DFT results

[r²SCAN+rVV10] UO2(SO4) (P-1): bulk modulus = 26 GPa
[r²SCAN+rVV10] Bi3Se3S (P21/m): bulk modulus = 42 GPa
[r²SCAN+D4] Ra2P (I-42d): bulk modulus = 20 GPa
[DFT (r2SCAN)] Ca2AuBi (P21/m): bulk modulus = 44 GPa